Computed values

crystal, symmetry, case, method, remark, result
Pt2Ni2Cu5Al, C2, "manganese replacing copper (next to 2 Al, 6 Cu, 2 Ni and 2 Pt), 1 of 15 replaced", PET-OMat-S (machine-learned potential), -, substitution energy 0.00 eV
Mg5Al9, R-3m, "neutral aluminum-on-magnesium antisite (16-fold site), supercell size: 56 atoms, chemical potential limit: Mg-rich", DFT (r2SCAN), -, formation energy 0.47 eV
Zr3MoZn2, Cmmm, -, DFT (r2SCAN), -, density of states within about 0.4 eV of the Fermi level 0.769 states/eV per atom; shear modulus (Hill average) 43.84 GPa; Young's modulus (Hill average) 117.4 GPa; Poisson's ratio (Hill average) 0.338; longitudinal speed of sound in a polycrystal 4.900 km/s; transverse speed of sound in a polycrystal 2.422 km/s
MgSc3In2, -, "(110) film, about 8 Å thick, with thallium in place of the outermost indium", hybrid DFT (HSE06), -, density of states within about 0.2 eV of the Fermi level 0.841 states/eV per atom
YRuSi(010), Pnma, 4.3 Å slab, PET-OMat-S (machine-learned potential), -, surface energy 1.38 J/m2
TiTaMoRh(110), F-43m, 4.4 Å slab, optB88-vdW, -, work function 4.19 eV
CrMn3Te8, R-3m, -, hybrid DFT (HSE06), doubtful: it includes the strain energy of another functional's geometry, formation energy -0.34 eV/atom
RuRh2NiAl4(110), P4mm, 8.4 Å slab, DFT-PBEsol, -, density of states within about 0.2 eV of the Fermi level 0.459 states/eV per atom
SrIrCoO6, P312, "neutral hydrogen at an interstitial site, supercell of 27 atoms", DFT (r2SCAN), doubtful, density of states within about 0.4 eV of the Fermi level 0.404 states/eV per atom; spin polarisation near the Fermi level 15.20 %; net spin moment of the cell 0.983 μB; largest spin moment on one atom 1.065 μB
Pd2AuSe3, P-3m1, "copper replacing gold, 1 of 6 replaced", PET-OMAD-S (machine-learned potential), -, substitution energy 0.20 eV
Ge2Sb2Se5, P-3m1, "sheet, thickness 1 layer", r2SCAN+rVV10, -, ionization potential 5.31 eV
Mg4Rh7As6, Im-3m, "neutral rhodium-site vacancy (4-fold site), supercell of 34 atoms", hybrid DFT (HSE06), -, density of states within about 0.4 eV of the Fermi level 0.273 states/eV per atom
InGa4NAs4, R3m, "(11-20) surface, 3.9 Å film", r2SCAN+D3(BJ), -, surface energy 0.66 J/m2
Mg2AsPO7, Cm, "neutral oxygen-site vacancy (site 2 of 5), supercell of 55 atoms", RS-DDH, -, calculated widest gap near the Fermi level 7.421 eV; calculated gap between filled and empty levels 7.421 eV
CoSeBr, C2/m, "sheet, 2-layer slab", HISS, -, electron effective mass 0.47 m_e
SrZr2Pt2, I4/mmm, "neutral strontium-site vacancy, supercell of 25 atoms", OFR2, -, density of states within about 0.4 eV of the Fermi level 0.616 states/eV per atom